Simulation summary

Crystal	Symmetry	Functional	Result
Ir<sub>2</sub>NiMn	P4/mmm	r2SCAN	E<sub>f</sub> -0.2 eV/atom
RaHfF6	R-3	r2SCAN+rVV10	net magnetization 0.0 μB per atom
V<sub>2</sub>SiS<sub>4</sub>	Pmna	r2SCAN	largest atomic magnetic moment 1.86 μB; μ_0M_s 0.00 T; energy by which FM order is favored over the best competing order -293 meV per magnetic atom
TaMg<sub>2</sub>LuN<sub>4</sub>	P4<sub>1</sub>22	r2SCAN	atomic volume 11 Å³ per atom
Tl<sub>5</sub>Pd<sub>10</sub>Sr<sub>2</sub>Rb<sub>3</sub>	C2/m	r2SCAN	atomic volume 27 Å³ per atom
TcCr<sub>2</sub>MnO<sub>6</sub>	R3	r2SCAN+U	E<sub>f</sub> -2.1 eV/atom
YOBr	P4/nmm	HSE06	calculated E<sub>gap</sub> 5.7 eV
TlNbCl3	P-6	r2SCAN+U	volumetric mass density 5.20 g/cm³; decomposition energy ΔE<sub>d</sub> (compound minus competing phases) 151 meV atom⁻¹